{"formula": "ClMoO4Tm", "sg": "C2/m, #12", "xc": "DFT-r2SCAN", "one-dimensional rms displacement of Tm atoms at 0 K [Å]": 0.033, "one-dimensional rms displacement of Mo atoms at 0 K [Å]": 0.035, "one-dimensional rms displacement of O atoms at 0 K [Å]": 0.065, "one-dimensional rms displacement of Cl atoms at 0 K [Å]": 0.060}
{"formula": "Cu3Au-type MnZn3", "xc": "DFT-r2SCAN", "one-dimensional rms displacement of Mn atoms at 0 K [Å]": 0.043, "one-dimensional rms displacement of Zn atoms at 0 K [Å]": 0.044}
{"formula": "Pt3GaO8", "sg": "R-3m", "xc": "r²SCAN+rVV10", "one-dimensional rms displacement of Pt atoms at 0 K [Å]": 0.027, "one-dimensional rms displacement of Ga atoms at 0 K [Å]": 0.042, "one-dimensional rms displacement of O atoms at 0 K [Å]": 0.051}
{"formula": "Ba3CoO9Ru2", "sg": "Cmcm, #63", "xc": "r²SCAN+U", "one-dimensional rms displacement of Ba atoms at 0 K [Å]": 0.037, "one-dimensional rms displacement of Co atoms at 0 K [Å]": 0.040, "one-dimensional rms displacement of Ru atoms at 0 K [Å]": 0.031, "one-dimensional rms displacement of O atoms at 0 K [Å]": 0.059}
{"formula": "Br6Cs2Np", "sg": "Fm-3m, #225", "xc": "r²SCAN+rVV10", "one-dimensional rms displacement of Cs atoms at 0 K [Å]": 0.054, "one-dimensional rms displacement of Np atoms at 0 K [Å]": 0.035, "one-dimensional rms displacement of Br atoms at 0 K [Å]": 0.057}
{"formula": "YAg3Te3", "sg": "R-3", "xc": "r²SCAN+rVV10", "one-dimensional rms displacement of Ag atoms at 0 K [Å]": 0.053, "one-dimensional rms displacement of Y atoms at 0 K [Å]": 0.046, "one-dimensional rms displacement of Te atoms at 0 K [Å]": 0.041}
{"formula": "MgMnVF6", "sg": "P42nm", "xc": "r²SCAN+U", "one-dimensional rms displacement of Mg atoms at 0 K [Å]": 0.051, "one-dimensional rms displacement of Mn atoms at 0 K [Å]": 0.044, "one-dimensional rms displacement of V atoms at 0 K [Å]": 0.041, "one-dimensional rms displacement of F atoms at 0 K [Å]": 0.063}
{"formula": "CdP2", "sg": "Pna21", "xc": "DFT-r2SCAN", "one-dimensional rms displacement of Cd atoms at 0 K [Å]": 0.044, "one-dimensional rms displacement of P atoms at 0 K [Å]": 0.050}
{"formula": "Bi2O6Te", "sg": "P21/c, #14", "xc": "DFT-r2SCAN", "one-dimensional rms displacement of Bi atoms at 0 K [Å]": 0.034, "one-dimensional rms displacement of Te atoms at 0 K [Å]": 0.032, "one-dimensional rms displacement of O atoms at 0 K [Å]": 0.059}
{"formula": "FNa3O4W", "sg": "Pnma, #62", "xc": "DFT-r2SCAN", "one-dimensional rms displacement of Na atoms at 0 K [Å]": 0.066, "one-dimensional rms displacement of W atoms at 0 K [Å]": 0.034, "one-dimensional rms displacement of O atoms at 0 K [Å]": 0.070, "one-dimensional rms displacement of F atoms at 0 K [Å]": 0.065}
{"formula": "MgCrV(PO4)2F2", "sg": "P-1", "xc": "r²SCAN+U", "one-dimensional rms displacement of Mg atoms at 0 K [Å]": 0.052, "one-dimensional rms displacement of Cr atoms at 0 K [Å]": 0.037, "one-dimensional rms displacement of V atoms at 0 K [Å]": 0.038, "one-dimensional rms displacement of P atoms at 0 K [Å]": 0.039, "one-dimensional rms displacement of O atoms at 0 K [Å]": 0.058, "one-dimensional rms displacement of F atoms at 0 K [Å]": 0.057}
{"formula": "NaCrF6", "sg": "Pnma", "xc": "r²SCAN+U", "one-dimensional rms displacement of Na atoms at 0 K [Å]": 0.070, "one-dimensional rms displacement of Cr atoms at 0 K [Å]": 0.047, "one-dimensional rms displacement of F atoms at 0 K [Å]": 0.075}
{"formula": "CuSnTi", "sg": "P63mc, #186", "xc": "DFT-r2SCAN", "one-dimensional rms displacement of Ti atoms at 0 K [Å]": 0.045, "one-dimensional rms displacement of Cu atoms at 0 K [Å]": 0.047, "one-dimensional rms displacement of Sn atoms at 0 K [Å]": 0.036}
{"formula": "spinel cadmium indium sulfide", "xc": "DFT-r2SCAN", "one-dimensional rms displacement of Cd atoms at 0 K [Å]": 0.043, "one-dimensional rms displacement of In atoms at 0 K [Å]": 0.041, "one-dimensional rms displacement of S atoms at 0 K [Å]": 0.051}
{"formula": "SrLu2O4 (strontium lutetium oxide)", "sg": "Pnma, #62", "xc": "DFT-r2SCAN", "one-dimensional rms displacement of Sr atoms at 0 K [Å]": 0.038, "one-dimensional rms displacement of Lu atoms at 0 K [Å]": 0.029, "one-dimensional rms displacement of O atoms at 0 K [Å]": 0.055}
{"formula": "Ca2SnVO6", "sg": "P21/c", "xc": "r²SCAN+U", "one-dimensional rms displacement of Ca atoms at 0 K [Å]": 0.048, "one-dimensional rms displacement of Sn atoms at 0 K [Å]": 0.029, "one-dimensional rms displacement of V atoms at 0 K [Å]": 0.036, "one-dimensional rms displacement of O atoms at 0 K [Å]": 0.056}
{"formula": "KNO3 phase IV", "sg": "Pnma", "xc": "DFT-r2SCAN", "one-dimensional rms displacement of K atoms at 0 K [Å]": 0.067, "one-dimensional rms displacement of N atoms at 0 K [Å]": 0.064, "one-dimensional rms displacement of O atoms at 0 K [Å]": 0.086}
{"formula": "La2MgO6Ru", "sg": "R-3, #148", "xc": "DFT-r2SCAN", "one-dimensional rms displacement of La atoms at 0 K [Å]": 0.035, "one-dimensional rms displacement of Mg atoms at 0 K [Å]": 0.047, "one-dimensional rms displacement of Ru atoms at 0 K [Å]": 0.030, "one-dimensional rms displacement of O atoms at 0 K [Å]": 0.060}
{"formula": "CrMnO8P2", "sg": "P21/m, #11", "xc": "r²SCAN+U", "one-dimensional rms displacement of Mn atoms at 0 K [Å]": 0.039, "one-dimensional rms displacement of Cr atoms at 0 K [Å]": 0.038, "one-dimensional rms displacement of P atoms at 0 K [Å]": 0.039, "one-dimensional rms displacement of O atoms at 0 K [Å]": 0.055}
{"formula": "Ba2InO6Sb", "sg": "Fm-3m, #225", "xc": "DFT-r2SCAN", "one-dimensional rms displacement of Ba atoms at 0 K [Å]": 0.035, "one-dimensional rms displacement of In atoms at 0 K [Å]": 0.030, "one-dimensional rms displacement of Sb atoms at 0 K [Å]": 0.027, "one-dimensional rms displacement of O atoms at 0 K [Å]": 0.062}
{"formula": "CsPrZnTe3", "sg": "Cmcm", "xc": "r²SCAN+rVV10", "one-dimensional rms displacement of Cs atoms at 0 K [Å]": 0.052, "one-dimensional rms displacement of Pr atoms at 0 K [Å]": 0.041, "one-dimensional rms displacement of Zn atoms at 0 K [Å]": 0.053, "one-dimensional rms displacement of Te atoms at 0 K [Å]": 0.042}
{"formula": "vacancy-ordered double perovskite Rb2ZrCl6", "sg": "Fm-3m", "xc": "r²SCAN+rVV10", "one-dimensional rms displacement of Rb atoms at 0 K [Å]": 0.061, "one-dimensional rms displacement of Zr atoms at 0 K [Å]": 0.044, "one-dimensional rms displacement of Cl atoms at 0 K [Å]": 0.068}
{"formula": "NdS2 (neodymium disulfide)", "sg": "P21/c, #14", "xc": "DFT-r2SCAN", "one-dimensional rms displacement of Nd atoms at 0 K [Å]": 0.035, "one-dimensional rms displacement of S atoms at 0 K [Å]": 0.051}
{"formula": "Cu3PS2Se2", "sg": "Pmn21, #31", "xc": "DFT-r2SCAN", "one-dimensional rms displacement of Cu atoms at 0 K [Å]": 0.053, "one-dimensional rms displacement of P atoms at 0 K [Å]": 0.046, "one-dimensional rms displacement of Se atoms at 0 K [Å]": 0.042, "one-dimensional rms displacement of S atoms at 0 K [Å]": 0.050}